{"compound": "SiTeI", "space_group": "No. 12", "method": "r²SCAN+D3(BJ)", "V/N [Å^3/atom]": 36}
{"compound": "Ga3BP4", "space_group": "No. 25", "method": "DFT-PBEsol", "V/N [Å^3/atom]": 18}
{"compound": "ScPdAuZn", "space_group": "No. 216", "method": "mBEEF", "V/N [Å^3/atom]": 17}
{"compound": "Ba2LuPO6", "space_group": "No. 225", "method": "DFT-HSE06", "V/N [Å^3/atom]": 13}
{"compound": "Cd4Hg2Se2TeS3", "space_group": "No. 5", "method": "r²SCAN+D3(BJ)", "V/N [Å^3/atom]": 28}
{"compound": "LaOsSi3", "space_group": "No. 107", "method": "DFT-r2SCAN", "V/N [Å^3/atom]": 18}
{"compound": "In4AlSbP4", "space_group": "No. 44", "method": "DFT-r2SCAN", "V/N [Å^3/atom]": 26}
{"compound": "In6NP5", "space_group": "No. 156", "method": "DFT-HSE06", "V/N [Å^3/atom]": 24}
{"compound": "AuAlSe2", "space_group": "No. 49", "method": "r²SCAN+D3(BJ)", "V/N [Å^3/atom]": 25}
{"compound": "TaVSi2As2", "space_group": "No. 99", "method": "PET-OMat-S (machine-learned potential)", "V/N [Å^3/atom]": 15}
{"compound": "CaZnPN", "space_group": "No. 129", "method": "MACE-MPA-0 (machine-learned potential)", "V/N [Å^3/atom]": 15}
{"compound": "Sc2InAlN4", "space_group": "P4mm", "system": "+2.25% biaxial strain in the (001) plane", "method": "DFT-r2SCAN", "V/N [Å^3/atom]": 11}
{"compound": "TiPd2Sn", "space_group": "I4/mmm", "method": "DFT-r2SCAN", "V/N [Å^3/atom]": 16}
{"compound": "W2Ru", "space_group": "Cmmm", "method": "DFT-PBEsol", "V/N [Å^3/atom]": 15}
{"compound": "TaGe", "space_group": "No. 187", "method": "DFT-r2SCAN", "V/N [Å^3/atom]": 17}
{"compound": "FeTaO4 (iron(III) tantalate)", "space_group": "No. 22", "method": "PET-OMat-S (machine-learned potential)", "V/N [Å^3/atom]": 13}
{"compound": "InGa2AlP4", "space_group": "No. 82", "method": "r²SCAN+D4", "V/N [Å^3/atom]": 21}
{"compound": "Hf3CO2", "space_group": "No. 71", "system": "biaxial ε∥ = +1%, (001) plane", "method": "HISS+SOC", "V/N [Å^3/atom]": 12}
{"compound": "CsKH2O2", "space_group": "No. 1", "method": "DFT (LDA)", "remark": "doubtful: it relaxed to a cell whose proportions differ from the given one's by over 8%", "V/N [Å^3/atom]": 14}
{"compound": "TiHfCAs", "space_group": "P-6m2", "method": "DFT-HSE06", "V/N [Å^3/atom]": 14}
{"compound": "V2Pd", "space_group": "No. 129", "system": "at 6 GPa", "method": "DFT-PBEsol", "V/N [Å^3/atom]": 13}
{"compound": "TaWGe2Si2", "space_group": "No. 12", "method": "DFT-HSE06", "V/N [Å^3/atom]": 15}
{"compound": "AgPN2", "space_group": "No. 122", "system": "at 8 GPa", "method": "PET-OMAD-S (machine-learned potential)", "V/N [Å^3/atom]": 11}
{"compound": "RbMgSbI6", "space_group": "No. 149", "method": "DFT-PBEsol", "V/N [Å^3/atom]": 45}